When a (110) thin film of TiNb (about 10 Å thick, with tantalum in place of the outermost niobium) is calculated with HSE12s, the work function Φ is 5.09 eV.
We ran r²SCAN on the (100) surface of In4GaAs5 (space group I-4) (4.7 Å film) and found that its work function Φ is 4.44 eV.